When Cu4 Ru1 in R-3m is calculated with r2SCAN meta-GGA, the average volume per atom is 12.1 Å^3/atom.
When Ca2 In4 O7 S1 in R3m is calculated with r2SCAN meta-GGA, the ⟨ε_∞⟩ is 4.115 and the isotropically averaged refractive index n(λ → ∞) is 2.029.